DFT results

According to r2SCAN, a neutral As vacancy (V_As) (site 3 of 8) in GaAl3As4 (Cm) (32-atom simulation cell, with respect to the elemental phases) has a ΔE_f of 4.3 eV.
At the r2SCAN level, a neutral Rh-on-Nb antisite (Rh_Nb) in Nb6MnRh (Pm-3) (32-atom simulation cell, with respect to the elemental phases) (remark: doubtful: the cells may be in different spin or electronic states, so their differences needn't come from the stated change) shows a ΔE_f of -2.2 eV.